V_O–F complex near the a-ZrO2/a-Al2O3 interface, 5.2 Å into the a-Al2O3 from interface 1 by TASK (remark: one site in one model; one charge is only metastable; the glass itself may hold the carrier; a nearby site is lower; a lower state of another sort isn't counted; involves a charge at which the stack's own anions bond to each other; the same calculation in HSE06 missed its lab check) -> transition level above valence band of amorphous ZrO2 (+3/+1) -0.49 eV